| crystal | symmetry | system | method | remark | result |
|---|---|---|---|---|---|
| SnPbZr2O6 | Pmm2 | +1.5% uniaxial strain along [010] | PBE | - | directionally averaged hole effective mass (harmonic mean) 0.602 m_0; elastic strain energy 1.385 meV/atom; stress along the uniaxial loading direction (positive for tension) 2.078 GPa |
| Pb3SnTi2O9 | Cm | +1% uniaxial strain along [010], other dimensions held | r²SCAN+SOC | - | directionally averaged hole effective mass (harmonic mean) 0.698 m_0; elastic strain energy 1.031 meV/atom; stress along the uniaxial loading direction (positive for tension) 2.491 GPa |
| Ge4SSe2Te | Pm | - | LDA | - | directionally averaged hole effective mass (harmonic mean) 0.514 m_0 |
| InAlPSb | P3m1, trigonal | - | r²SCAN+D3(BJ) | - | directionally averaged hole effective mass (harmonic mean) 0.220 m_0 |
| BaFCl | P4/nmm, tetragonal | -1% biaxial strain in the (100) plane | AM05 | - | directionally averaged hole effective mass (harmonic mean) 1.473 m_0; elastic strain energy 1.164 meV/atom; mean in-plane normal stress in the tension-positive convention -0.819 GPa |
| ordered SnSe0.5Te0.5 | - | free-standing 2D crystal, +3% biaxial strain in its plane | PBEsol | doubtful: the k-points may have missed a band edge, or a crossing of bands | directionally averaged hole effective mass (harmonic mean) 0.085 m_0 |
| ordered Al0.8In0.2N | R-3m, rhombohedral | - | PBEsol | doubtful | directionally averaged hole effective mass (harmonic mean) 0.640 m_0 |
| ordered W0.25Mo0.75S2 | Imm2, orthorhombic | - | GFN1-xTB (tight binding) | doubtful | directionally averaged hole effective mass (harmonic mean) 1.199 m_0 |